| crystal | symmetry | functional | theoretical band gap [eV] |
|---|---|---|---|
| PCl₁₃ | I4̄, tetragonal | r2SCAN+D4 | 2.84 |